DFT results

CaBeB (P63/mmc) by r2SCAN => net magnetic moment 0.00 μB per atom
P2TeSBr4 (P1, #1) by r2SCAN+D4 => net magnetic moment 0.00 μB per atom
Li4CrReO6 (C2, #5) by r2SCAN+rVV10 => net magnetic moment 0.00 μB per atom
BaThAt6 (P-31c) by r2SCAN => net magnetic moment 0.00 μB per atom
Sc4Ga13 (Cmmm, #65) by r2SCAN => net magnetic moment 0.00 μB per atom
LiBiO2 (Ibam) by r2SCAN+rVV10 => net magnetic moment 0.00 μB per atom
Ba2LuPaO6 (Fm-3m, #225) by r2SCAN => net magnetic moment 0.00 μB per atom
ThCoGaH2 (P-6m2, #187) by r2SCAN+rVV10 => net magnetic moment 0.00 μB per atom